Computed values

r2SCAN meta-GGA predicts that trigonal Ba₃ZnRuIrO₉ [P-3m1, no. 164] has an energy above hull (E_hull) of 5 meV atom⁻¹, a cohesive energy (E_coh) of 5.14 eV/atom, a crystallographic density Dx of 7.37 g cm⁻³ and a formation energy E_f calculated with spin–orbit coupling (SOC) of -2.044 eV/atom. r2SCAN meta-GGA predicts that orthorhombic Zr₃CTe [Cmcm, no. 63] has a Te 5p orbital occupancy per atom of 4.2 and an occupied Te 5p band centre relative to EF of -5.08 eV. r2SCAN+U predicts that NiFePa2O8 [I-4] has a theoretical lowest direct bandgap of 1.38 eV and a theoretical SOC-corrected band gap of 1.24 eV. r2SCAN+rVV10 shifted to the HSE06 gap predicts that monoclinic Cs₂SnOS₂ [C2/m, no. 12] has an index of refraction along b at a wavelength of 589 nm of 1.81, a refractive index at 59° from [001] at a wavelength of 589 nm of 1.93 and a refractive index at 589 nm in a direction 18° from the a axis of 2.06.